Calculated properties

With r2SCAN+U, we obtain for Mn$_{8}$O$_{10}$Cl$_{3}$ [P1] a magnetic moment per atom of 0.0 μB per atom.
With r2SCAN+rVV10, we obtain for BaLa2Ge2S8 [Cc] an average net Bader charge per Ba atom of 1.54 e, an average net Bader charge per La atom of 1.98 e, an average net Bader charge per Ge atom of 1.40 e and an average net Bader charge per S atom of -1.04 e.